formula & symmetry & system & theory & result \\
\hline
AgCd2GaSe2S2 & Cm, No. 8 & - & DFT-r2SCAN & electron-phonon coupling strength calculated with r2SCAN at a hole concentration of 0.1 per atom 0.40; ω_log (r2SCAN, 0.1 holes/atom) 4.9 meV; r2SCAN superconducting transition temperature from anisotropic theory with 0.1 holes per atom 0.2 K; r2SCAN superconducting transition temperature at a doping of 0.1 holes per atom 0.2 K \\
Sc5Si2S3 & C2/m, No. 12 & spin-orbit: if heavy & DFT-r2SCAN & phonon-limited resistivity at room temperature along the most conductive direction (r2SCAN, with any spin-orbit correction) 18.02 μΩ-cm; ratio of worst-direction to best-direction resistivity in r2SCAN, after any SOC correction 1.20; ρph(77 K) from Ziman's formula (r2SCAN, with any SOC correction) 1.62 μΩ-cm; r2SCAN phonon-limited temperature coefficient of resistivity α at room temperature with any correction for spin-orbit coupling 0.409 % per K; τ_Drude (300 K, r2SCAN, SOC-corrected where applicable) 22.7 fs; ħω_p (r²SCAN) 3.35 eV \\
TiV2B2N & Pmmn, No. 59 & - & DFT-r2SCAN & mass density 5.60 g/cm^3; signed distance to the hull of all other phases (positive above) 27 meV atom⁻¹; energy of cohesion 6.43 eV atom⁻¹; density of states at the Fermi level 0.37 per eV per atom \\
GaTaO4 & Pnc2, No. 30 & (112)-oriented surface & DFT-r2SCAN & surface energy 1.36 J m-2 \\